DFT results

With DFT-r2SCAN, we obtain for trigonal Li2Nb2SeS3 [P3m1] (T/K = 600) a cubic anharmonicity of the forces at classical thermal amplitudes as a percentage of the harmonic term of 20, a percent of heat-carrying phonon scattering due to four-phonon processes of 12 and an off-diagonal contribution to lattice thermal conductivity in percent of 5.
With DFT-r2SCAN, we obtain for hexagonal Mo5Si3 [P63/mcm] a superconducting pairing gap of 0.66 meV, a relative variation of the superconducting energy gap Δ of 24 %, a λL of 76 nm, a ξ of 56 nm, a γ (with electron-phonon mass enhancement) of 23 mJ/(K² mol of formula units) and a density of states at the Fermi level for both spins of 0.74 per eV per atom.
Calculations on breathing pyrochlore CuGaCr4S8 with r²SCAN and HSE06 (remark: signs depend on the cell's orientation) yield a piezoelectric polarisation per unit strain, e14 of -0.04 C m⁻².
Calculations on trigonal RbFe(SO4)2 [P-3] (T/K = 300) with r²SCAN+U yield a κph ∥ a of 2.2 W m-1 K-1, a lattice thermal conductivity along the b axis of 2.2 W m-1 K-1 and a κph ∥ c of 0.77 W m-1 K-1.
With DFT-r2SCAN, we obtain for cubic YB12 [Fm-3m] a ħΩ_p of 5.4 eV, a Fermi velocity vF (rms) of 1.09 ×10⁶ m/s, an ω_log of 45 meV, an Allen–Dynes root-mean-square phonon frequency ω2 of 63 meV, a λ⟨ω²⟩ of 1100 meV² and a phonon energy at which the cumulative electron-phonon coupling λ(ω) reaches half its total of 43 meV.
Calculations on Mg14CoMnO16 [P4/mmm] with r²SCAN+U yield a frequency of the highest phonon mode of 692 cm-1, a highest Γ-point LO phonon wavenumber of 683 cm-1, a phonon band centre of 384 cm-1, a Debye temperature from the mean phonon frequency of 736 K, a largest gap in the vibrational density of states (VDOS) of 0 cm-1 and a ZPVE of 71.4 meV/atom.
Calculations on monoclinic LaYO2(O2) [Cm] with DFT-r2SCAN (remark: signs depend on the cell's orientation) yield a piezoelectric polarisation per unit strain, e31 of 0.13 C m⁻², a piezoelectric polarisation per unit strain, e32 of 0.11 C m⁻², a piezoelectric polarisation per unit strain, e33 of -0.16 C m⁻² and a piezoelectric polarisation per unit strain, e35 of -0.14 C m⁻².
Calculations on orthorhombic KAuO2 [Pmmm] (T/K = 600) with DFT-r2SCAN yield an ω at 50% κph accumulation of 96 cm-1 and an ω at 90% κph accumulation of 249 cm-1.
With r²SCAN+rVV10, we obtain for hexagonal SnBr2 [P63/m] a centroid of the Sn-projected phonon DOS of 76 cm-1 and a centroid of the Br-projected phonon DOS of 94 cm-1.
With DFT-r2SCAN, we obtain for orthorhombic SrPd [Cmcm] a root-mean-square displacement of Sr along one axis at 298 K of 0.111 Å and a root-mean-square displacement of Pd along one axis at 298 K of 0.121 Å.
With DFT-r2SCAN, we obtain for tetragonal ZnGa2S4 [P-42m] (T/K = 600) a κph ∥ a of 7.5 W m-1 K-1, a lattice thermal conductivity along the b axis of 7.5 W m-1 K-1 and a κph ∥ c of 6.3 W m-1 K-1.
With r²SCAN+U, we obtain for A-site-ordered perovskite YCu3Co4O12 a centroid of the Y-projected phonon DOS of 173 cm-1, a centroid of the Cu-projected phonon DOS of 288 cm-1, a centroid of the Co-projected phonon DOS of 335 cm-1 and a centroid of the O-projected phonon DOS of 509 cm-1.
Calculations on ZnMnF6 [R-3] with r²SCAN+U (remark: without LO-TO splitting) yield a highest phonon wavenumber at q = 0 (without LO–TO splitting) of 630 cm-1.
Calculations on rhombohedral BiInSe3 [R3m] with r²SCAN and r²SCAN+rVV10 yield an ε(0) of 38.7.
With DFT-r2SCAN, we obtain for SnTa2O6 [C2/c] (at 300 K) an ω at 50% κph accumulation of 51 cm-1 and an ω at 90% κph accumulation of 289 cm-1.
With DFT-r2SCAN, we obtain for rhombohedral Ba3TeO6 [R-3] a frequency of the highest phonon mode of 698 cm-1.
With DFT-r2SCAN, we obtain for orthorhombic InTe2O5F [C2221] a computed SOC-corrected minimum direct gap of 3.91 eV.
Calculations on orthorhombic SrMg2CrN4 [Pmn21] with DFT-r2SCAN yield a specific heat cv at 298 K of 0.593 J g⁻¹ K⁻¹.
Calculations on holes in marcasite-type FeP2 with r²SCAN with spin–orbit coupling (remark: The undoped crystal's own electrons and holes change the coefficient by 10 μV/K or more up to 10¹⁹ per cm³ at 600 K and up to 10²⁰ at 900 K, and the second set's often at heavier doping and lower temperature too. Those values, of which some even have their sign reversed, hang on the gap, and on giving electrons and holes the same relaxation time. r2SCAN usually makes a gap too narrow. HSE06 gives these bands a gap of 1.54 eV) yield a Seebeck coefficient at 900 K and a carrier concentration of 1e+18 cm⁻³ of -168 uV/K, a Seebeck coefficient at 900 K and a carrier concentration of 1e+19 cm⁻³ of -48 uV/K, a Seebeck coefficient at 900 K and a carrier concentration of 1e+20 cm⁻³ of 426 uV/K and a Seebeck coefficient at 900 K and a carrier concentration of 1e+21 cm⁻³ of 303 uV/K.
With r²SCAN+U, we obtain for orthorhombic Rb2MnO3 [Cmcm] (T/K = 300) an intragranular κ_lat along the a axis (grain size 100 nm) of 0.99 W m-1 K-1, a single-grain lattice thermal conductivity κl (b axis, 100 nm grain) of 0.95 W m-1 K-1 and a lattice thermal conductivity along the c axis within a single 100 nm grain of 3.9 W m-1 K-1.
With r²SCAN with spin–orbit coupling, we obtain for electron carriers in monoclinic TeSe5 [C2] (remark: The undoped crystal's own electrons and holes change the coefficient by 10 μV/K or more up to 10¹⁸ per cm³ at 900 K, and the second set's often at heavier doping and lower temperature too. Those values hang on the gap, and on giving electrons and holes the same relaxation time. r2SCAN usually makes a gap too narrow. HSE06 gives these bands a gap of 1.28 eV) a max. power factor/τ (T = 300 K) of 8.6 ×10¹⁰ W/(m K² s), a max. power factor/τ (T = 600 K) of 30 ×10¹⁰ W/(m K² s) and a max. power factor/τ (T = 900 K) of 53 ×10¹⁰ W/(m K² s).
Calculations on rutile MgF2 [P42/mnm] with DFT-r2SCAN yield an average linear CTE at 1000 K of 12.9 ppm/°C.
Calculations on trigonal Bi2In4S9 [P-3c1] with DFT-r2SCAN (remark: without LO-TO splitting) yield a highest phonon wavenumber at q = 0 (without LO–TO splitting) of 319 cm-1.
Calculations on MgInAlS4 [I-4] with DFT-r2SCAN (remark: signs depend on the cell's orientation) yield a second harmonic generation (SHG) coefficient d14 of 8.67 pm/V and a second harmonic generation (SHG) coefficient d31 of 2.64 pm/V.